Simulation summary

crystal, symmetry, case, theory, remark, result, measured
Al₂In₃P₃As₂, R3m, -1.2% biaxial strain in the (0001) plane, r²SCAN, -, "hole mass (harmonic mean over directions) 0.235 m_e; energy relative to the unstrained cell 3.461 meV/atom; mean in-plane stress, positive in tension -1.900 GPa", -
PdYbAs, P6̄2m, at 4 GPa, GGA-PBEsol, 4f levels left out, computed band gap 0.0 eV, -
InHO, P-1, -, r2SCAN+D3(BJ), -, bulk modulus 34 GPa, -
Sc2Si4O11, P-1, +0.8% uniaxial strain along [100], r2SCAN+rVV10, doubtful, hole mass (harmonic mean over directions) 5.655 m_e, -
cubic perovskite PbCsBr₃, -, -4.5% uniaxial strain along [001], GGA-PBEsol, -, density 4.941 g/cm³; mean distance to the nearest neighbour 3.113 Å; shortest distance from Cs to its first shell of neighbours 4.067 Å; longest distance from Cs to its first shell of neighbours 4.170 Å; mean transverse strain 0.543 %, "unstrained PbCsBr3 (orthorhombic, Pnma): density = 4.87 g/cm³ (300 K)"
NiAl4, I4/m, +2.4% biaxial strain in the (001) plane, HSE06, -, volume 15 Å³ per atom, -
In₄Lu, P2₁/m, -, optB86b-vdW, doubtful: it includes the strain energy of another functional's geometry, formation energy -0.2 eV per atom, -
Y3Ru2In, P4/mmm, -1% uniaxial strain along [100], r²SCAN, -, lattice constant c 11.01 Å; density 7.389 g/cm³; mean distance to the nearest neighbour 2.984 Å; shortest distance from Y to its first shell of neighbours 2.906 Å; longest distance from Y to its first shell of neighbours 3.472 Å; mean transverse strain 0.338 %, -
CdCa₂AsSb, Cmc2₁, -, PET-OMat-S (machine-learned potential), -, lowest optical phonon at the zone centre (negative if imaginary) 49.04 cm⁻¹, -
Ni₃Hf₃Ge₂Si, P6̄2m, -, HSE06, -, density of states within about 0.2 eV of the Fermi level 0.244 states/eV per atom, -
ordered SnSe₀.₅Te₀.₅, -, 2D form, HSE12, -, ionization energy 4.3 eV, -
Au5Cu3, I4mm, at 2 GPa, AM05, -, density of states within about 0.2 eV of the Fermi level 0.262 states/eV per atom, -